Computed values

With RPBE-D3//r2SCAN+rVV10, we obtain for HfCl₄ adsorbed on a bare amorphous HfO₂ slab (coverage 0.84 per nm², reacted: split into HfCl3 (on Hf and O) and Cl (on Hf), 1 Hf-Cl bond opened) (remark: not checked against measurements; one small patch, and a learned potential made the glass; other products may be lower) a reactive adsorption energy from the gas (negative if exothermic) of -3.17 eV.
Calculations on ZnEt2 adsorbed on amorphous Al2O3 with 7.2 OH per nm² (coverage 0.45 per nm², reacted: split into ZnC2H5 (on O) and C2H5 (on Al), 1 Zn-C bond opened) with HSE06-D3//r2SCAN+rVV10 (remark: not checked against measurements; one small patch, and a learned potential made the glass; the surface is metastable, as it has a lower form; other products may be lower) yield a reactive adsorption energy from the gas (negative if exothermic) of -1.44 eV.